{"formula": "CsBH4 (caesium borohydride)", "sg": "F-43m, #216", "case": "(001) face, 10.8 Å thick film", "xc": "HSE", "computed band gap Eg [eV]": 6.6}
{"formula": "ZrHfSeTe3", "sg": "Cm, #8", "case": "ultrathin sheet, 2 layers thick", "xc": "vdW-DF-C09", "electronic DOS in a window of about ±0.2 eV centered on the Fermi energy [states/eV per atom]": 0.184}
{"formula": "MnP-type MoAs", "sg": "Pnma", "xc": "optB88-vdW", "volume per atom [A^3/atom]": 17}
{"formula": "Sc3Se", "sg": "Cmcm", "case": "(001) surface, 8.5 Å film", "xc": "GGA-PBEsol", "electronic DOS in a window of about ±0.2 eV centered on the Fermi energy [states/eV per atom]": 1.255}
{"formula": "Al4CuRu4Nb", "sg": "Amm2, #38", "case": "(010) face, 4.2 Å thick film", "xc": "r²SCAN", "work function φ [eV]": 4.7}
{"formula": "β-tellurium trioxide", "case": "Au dopant on a Te site, 12.5% Au doping", "xc": "vdW-DF-cx", "remark": "doubtful", "net spin magnetic moment per cell [Bohr magnetons]": 0.411, "max. atomic spin moment ms [Bohr magnetons]": 0.046}
{"formula": "V4ZrHf", "sg": "F-43m, #216", "case": "neutral vanadium on the Zr site, 24-atom cell, chemical potentials of the pure elements", "xc": "PET-OMat-S (machine-learned potential)", "defect formation energy [eV]": 0.4}
{"formula": "VAg2BaS4", "sg": "I222, #23", "case": "(010) face, 7.0 Å thick film", "xc": "EV93", "conduction band minimum below the vacuum level [eV]": 4.2}
{"formula": "GeSb2Te4 (GST124)", "sg": "R3m, #160", "xc": "HISS+SOC", "computed energy gap between occupied and unoccupied states [eV]": 0.000}
{"formula": "VOF", "sg": "P41212", "case": "(001) surface, 6.1 Å film", "xc": "HSE12", "max. atomic spin moment ms [Bohr magnetons]": 1.634}
{"formula": "Ge3C2", "sg": "Imm2, #44", "xc": "SevenNet-l3i5 (machine-learned potential)", "E_form [eV/atom]": 0.5}
{"formula": "Ga2HgPo4", "sg": "I-4, #82", "xc": "HSE", "computed widest gap in the density of states around EF [eV]": 0.441, "computed energy gap between occupied and unoccupied states [eV]": 0.441}
{"formula": "Zr4NbZn5", "sg": "P4/mmm", "case": "(110) surface, 7.1 Å film", "xc": "GGA-PBEsol", "electronic DOS in a window of about ±0.2 eV centered on the Fermi energy [states/eV per atom]": 1.013}
{"formula": "AlAgYLa", "sg": "P4mm, #99", "case": "(110) face, 5.0 Å thick film", "xc": "r²SCAN", "work function φ [eV]": 3.0}
{"formula": "Al3In5Ba2", "sg": "P-4m2, #115", "case": "neutral Al vacancy (4-fold site), cell size N_atoms = 30", "xc": "r²SCAN+SOC", "electronic DOS in a window of about ±0.4 eV centered on the Fermi energy [states/eV per atom]": 0.277}
{"formula": "FeNa2Se2", "sg": "Ibam, #72", "case": "neutral Fe self-interstitial, cell size N_atoms = 30", "xc": "HSE", "remark": "not the ground state; doubtful: the cells may differ in a second way, such as a distortion that only some of them made, so their differences needn't come from the stated change", "computed widest gap in the density of states around EF [eV]": 1.577, "computed energy gap between occupied and unoccupied states [eV]": 1.577}